First-principles data

We ran ωB97X-D3(BJ) on gaseous B(SiMe3)Cl2 (name: dichloro(trimethylsilyl)borane) and found that its charge on the B atom from Hirshfeld population analysis (HPA) is 0.06 e, its Hirshfeld charge on the trimethylsilyl ligand is 0.07 e and its Hirshfeld atomic charge of each Cl is -0.07 e.